{"compound": "Mo1 S5 Se1 W2", "space_group": "Cm, no. 8", "system": "2D slab, 2 layers", "method": "LDA", "remark": "doubtful", "EA [eV]": 4.46}
{"compound": "4H-germanium", "system": "substitutional P (P_Ge) (site 2 of 2), 1 in 32", "method": "GFN1-xTB (tight binding)", "calculated energy gap between occupied and unoccupied states [eV]": 0.000}